Computed values

formula  system  method  remark  k_iz (Maxwellian, T_e = 2 eV) [m³/s]  k_iz (Maxwellian, T_e = 3 eV) [m³/s]  k_iz (Maxwellian, T_e = 5 eV) [m³/s]  k_iz (Maxwellian, T_e = 10 eV) [m³/s]
gaseous RuO2F2  name: difluorodioxoruthenium  binary-encounter-Bethe (BEB) theory on Hartree-Fock orbitals with an ωB97M-V threshold  not checked against measurements; its ionization threshold is unsure; Hartree-Fock's electronic state may differ from DFT's  3.3e-17  4.1e-16  4.1e-15  3.2e-14